DFT results

| Compound | Space group | Case | Method | Remark | Theoretical band gap [eV] |
|---|---|---|---|---|---|
| AgFe<sub>2</sub>GaTe<sub>4</sub> | No. 39 | - | BEEF-vdW | not the ground state | 0.00 |
| Pb2SnZnTe4 | Pm | - | r2SCANh | - | 1.47 |
| KNa<sub>2</sub>O<sub>4</sub>V | No. 121 | - | HSE | - | 5.63 |
| Au<sub>6</sub>InLa<sub>2</sub> | No. 225 | - | vdW-DF3-opt2 | - | 0.00 |
| Be<sub>5</sub>Hg<sub>3</sub>S<sub>7</sub>Se | No. 156 | (10-10) biaxial strain, ε = +1.6% | r²SCAN | - | 0.45 |
| ordered Sn<sub>0.5</sub>Ge<sub>0.5</sub>Se | No. 166 | +3% axial strain along [11-20] at fixed cross-section | HSE | - | 0.00 |
| C<sub>6</sub>H<sub>6</sub>BFO<sub>2</sub> | No. 14 | (010) biaxial strain, ε = -1% | r2SCAN+D3(BJ) | - | 4.11 |
| Mg4SSe3 | Amm2 | +3.6% biaxial strain in the (001) plane, other dimensions held | HSE | - | 3.30 |